Computed values

AuC2Pd5 [C2, monoclinic] by r²SCAN → average nearest-neighbor distance at the 2-coordinate Au site 2.219 Å
As4HfNi3PdTi2 [Pm, monoclinic] by r²SCAN → volume per atom 15.5 Å³ per atom
Ag4S5Te [I4/m, tetragonal], pressurized to 2.5 GPa by r²SCAN → volumetric strain -3.122 %
CoPt4Zn [P4/mmm, tetragonal] by SCAN+rVV10 → calculated energy gap 0.00 eV
MnCoP [P-62m] by SevenNet-l3i5 (machine-learned potential) → stiffness matrix element C44 100.4 GPa, ν_H 0.273, polycrystalline P-wave velocity 5.562 km/s, transverse sound velocity v_t of the polycrystalline aggregate 3.108 km/s, θ_D from elastic constants 459.4 K
H2Ca2O3 [P-3m1], +1.6% uniaxial strain along [11-20], other dimensions held by ωB97X → calculated energy gap 10.25 eV
AlNi6Ti [Pmm2, orthorhombic], keeping the TiCu6Al lattice by MGGAC → spectral reflectance at 589 nm 62.36 %, index of refraction n for 589 nm light 3.419, k (589 nm) 4.099, index of refraction n for 193 nm light 1.167, k (193 nm) 2.043
InSSbSe2 [P3m1, trigonal], under uniaxial strain of +0.5% in the [11-20] direction by HSE06+D3(BJ) → calculated energy gap 0.84 eV